Crystal & Symmetry & Case & Functional & Remark & Result \\
\hline
rhombohedral Sn4As (01-18) & R-3m, #166 & - & r²SCAN & perhaps lowered by a distortion & surface energy 0.4 J/m² \\
triclinic Sc(C2H3O2)(OCN)F & P1, #1 & - & HSE & without LO-TO splitting & highest zone-center phonon 3193 cm⁻¹ \\
trigonal Pb3Te2Se (01-11) & P-3m1, #164 & - & r²SCAN+rVV10 & - & surface energy 0.4 J/m² \\
monoclinic LiCuB3N3I2 & P2, #3 & - & r²SCAN+rVV10 & - & calculated Kane energy of the transition across the least direct gap 0.00 eV \\
orthorhombic BiAsO3 & Pna21, #33 & scheme: MBD-FI, parts: layers & HSE06+TS (on r²SCAN+D4's structures) & - & exfoliation energy in HSE06+TS 20.5 meV/Å² \\
2H-VTe2 & P63/mmc & temperature: 300 & Boltzmann equation in r²SCAN+D4 & without scattering by spins & mean lattice thermal conductivity at 300 K by the Boltzmann equation in r2SCAN 13.86 W/(m K); lattice thermal conductivity in its worst direction at 300 K by the Boltzmann equation in r2SCAN 1.63 W/(m K); ratio of the lattice thermal conductivity in r2SCAN with dispersion forces at 300 K in the best direction to that in the worst 12.2 \\
orthorhombic ordered In0.25Al0.75P & Pmn21, #31 & bands: hse06, direction: fastest, kelvin: 300, field: 100, length: 50 & ensemble Monte Carlo (on r²SCAN's valleys corrected by HSE06) & - & maximum drift velocity of electrons 1.06 10⁷ cm/s; field at which electrons reach 90% of their maximum velocity 52 kV/cm; fall of the electrons' velocity between the field of its maximum and twice that field 6 %; drift velocity of electrons at 100 kV/cm 1.05 10⁷ cm/s; mean energy of electrons at 100 kV/cm 0.166 eV; mean velocity of electrons over their first 50 nm at 100 kV/cm 1.16 10⁷ cm/s \\
Y2AsN3 & Cm & - & r²SCAN & - & magnetic moment 0.0 μB per atom \\
tetragonal Cu5Te4 & P4mm, #99 & - & r²SCAN & - & shear modulus 16 GPa; Young's modulus 42 GPa \\
tetragonal Mg13GaO12 & P4/nmm, #129 & spin polarization neglected & r²SCAN & - & density 3.65 g/cm³; cohesive energy 4.99 eV/atom; states at Fermi level 0.041 per eV per atom \\
cubic Ta3Ir4In2Sb3 (111) & P-43m, #215 & - & r²SCAN+rVV10 & may be polar & surface energy 1.9 J/m² \\
Ti3BeB5 & R32 & - & GGA-PBEsol & - & phonon-limited resistivity at 300 K 7 μΩ cm \\